DFT results

compound	symmetry	case	theory	result
ErPdTl	P-62m	-	DFT (PBE)	heat of formation -0.64 eV/atom
Li14Ba2Pt3	R32	no spin	r2SCAN meta-GGA	atomic volume 19.8 Å3/atom
Cs2PtHg	Cmcm	-	r2SCAN meta-GGA	net magnetization 0.00 μ_B/atom
GdHO	Pnma	-	DFT (PBE)	atomic volume 12.8 Å3/atom
Y2BiAlO6	Cmc2_1	-	r2SCAN meta-GGA	density 6.16 g/cm^3; cohesive energy (E_coh) 6.17 eV/atom
RbGd2AsS2	P63/mmc	-	DFT (PBE)	net magnetization 0.00 μ_B/atom
BaMn2As2	I4/mmm	-	DFT (PBE)	density 5.89 g/cm^3; decomposition energy (negative if stable) -112 meV atom⁻¹; cohesive energy (E_coh) 3.79 eV/atom
Mg2SnGeP4	I-4	-	r2SCANh	calculated bandgap 2.35 eV